Computed values

the gas-phase reaction Sn(iPr)(NMe2)3 + H2O → Sn(NMe2)3(OH) + C3H8 was studied in PBE0-D3(BJ) (remark: not checked against measurements), where its molar enthalpy of reaction, Δ_rH_m, at 298 K equals -41.2 kJ mol⁻¹ and its ΔrS(298 K, 1 bar) equals 35 J/(mol K). Within r2SCAN-D4//ωB97X-D3(BJ), gas-phase ligand exchange between HfI4 and AlH(CH3)2 to form HfHI3 and Al(CH3)2I (remark: not checked against measurements) is found to have a H(products) − H(reactants) at 298 K of 29.9 kJ mol⁻¹. the gas-phase reaction MoO2Br2 + Si(NH2)4 → MoO2(NHSi(NH2)3)Br + HBr (second reactant: a molecular model of an amino group; surface modeled: silicon nitride) was studied in PW6B95-D3(BJ)//ωB97X-D3(BJ) (remark: not checked against measurements; the pair has a much lower bound form, so the molecule may stay on the site instead; the new group bends back onto the metal, which a surface may not allow), where its H(products) − H(reactants) at 298 K equals 7.4 kJ mol⁻¹. Within ωB97M-V//PBE0-D3(BJ), the gas-phase reaction WCp2H2 + NH3 → WCpH2(NH2) + CpH (remark: not checked against measurements) is found to have a molar enthalpy of reaction, Δ_rH_m, at 298 K of 200.4 kJ mol⁻¹, a reaction Gibbs energy, ΔrG, at T = 298 K and p = 1 bar of 183 kJ mol⁻¹, a reaction Gibbs energy, ΔrG, at T = 500 K and p = 1 bar of 171 kJ mol⁻¹ and a reaction Gibbs energy, ΔrG, at T = 700 K and p = 1 bar of 159 kJ mol⁻¹. the gas-phase oxidative addition Rh(MeCp) + H2 → RhH2(MeCp) was studied in CCSD(T)//ωB97X-D3(BJ) (remark: the same calculation in ωB97M-V missed its lab check on transition metals' reaction enthalpies), where its H(products) − H(reactants) at 298 K equals -141.6 kJ mol⁻¹. Within ωB97M(2)//PBE0-D3(BJ), the gas-phase reaction Si(CH3)3(OH) → Si(CH3)2(O) + CH4 (remark: not checked against measurements) is found to have a 298 K enthalpy of reaction of 158.6 kJ mol⁻¹. Within r2SCAN-D4//PBE0-D3(BJ), the gas-phase reaction Sc(acac)3 → Sc(CH3C(O)CHCO)(acac)2 + CH3 (acac: acetylacetonate) (remark: not checked against measurements) is found to have a 298 K enthalpy of reaction of 354.3 kJ mol⁻¹. the gas-phase protolysis SiHCl3 + HCl → SiCl4 + H2 was studied in PW6B95-D3(BJ)//ωB97X-D3(BJ), where its H(products) − H(reactants) at 298 K equals -76.3 kJ mol⁻¹. Within CCSD(T)//PBE0-D3(BJ), the gas-phase reaction B(NEtMe)3 + H2S → B(NEtMe)2(SH) + HNEtMe (remark: not checked against measurements) is found to have a molar enthalpy of reaction, Δ_rH_m, at 298 K of 20.1 kJ mol⁻¹. Within r2SCAN-D4//ωB97X-D3(BJ), the gas-phase reaction HfCl4 + SiH(OSiH3)3 → Hf(Si(OSiH3)3)Cl3 + HCl (second reactant: a molecular model of a hydride; surface modeled: silica) (remark: not checked against measurements; the new group bends back onto the metal, which a surface may not allow) is found to have a H(products) − H(reactants) at 298 K of 223.1 kJ mol⁻¹. the addition channel of the gas-phase WOCl4 + SiH4 reaction leading to W(SiH3)(OH)Cl4 was studied in PW6B95-D3(BJ)//ωB97X-D3(BJ) (remark: not checked against measurements; a species has a lower, rearranged form), where its H(products) − H(reactants) at 298 K equals 58.5 kJ mol⁻¹. Within PBE0-D3(BJ)//ωB97X-D3(BJ), the protonolysis reaction NbCl5(g) + H2O2(g) → Nb(OOH)Cl4(g) + HCl(g) (remark: the same calculation in ωB97M-V missed its lab check on transition metals' reaction enthalpies) is found to have a H(products) − H(reactants) at 298 K of -19.2 kJ mol⁻¹. the protonolysis reaction BBr3(g) + HCl(g) → BBr2Cl(g) + HBr(g) was studied in r2SCAN-D4//ωB97X-D3(BJ), where its H(products) − H(reactants) at 298 K equals -11.6 kJ mol⁻¹. Within ωB97M-V//ωB97X-D3(BJ), the gas-phase reaction MoOF4 + SiF(OH)(OSiH3)2 → Mo(OSiF(OSiH3)2)(OH)F4 (second reactant: a molecular model of a silanol beside a fluoride; surface modeled: silica) (remark: not checked against measurements) is found to have a H(products) − H(reactants) at 298 K of 23.7 kJ mol⁻¹, a reaction Gibbs free energy (T = 100 °C, p = 1 bar) of 100.1 kJ mol⁻¹, a reaction Gibbs free energy (T = 200 °C, p = 1 bar) of 120.3 kJ mol⁻¹, a reaction Gibbs free energy (T = 300 °C, p = 1 bar) of 140.3 kJ mol⁻¹ and a reaction Gibbs free energy (T = 400 °C, p = 1 bar) of 160.1 kJ mol⁻¹. Within r2SCAN-D4//PBE0-D3(BJ), the gas-phase reaction Al(N(CH3)2)2Br → Al(N(CH3)2)2 + Br (remark: not checked against measurements) is found to have a 298 K enthalpy of reaction of 429.6 kJ mol⁻¹. the gas-phase reaction CH3C(CH3)2CH3 → CH3C(CH2)(CH3)CH3 + H was studied in rev-vdW-DF2//PBE0-D3(BJ) (remark: not checked against measurements), where its 298 K enthalpy of reaction equals 425.3 kJ mol⁻¹.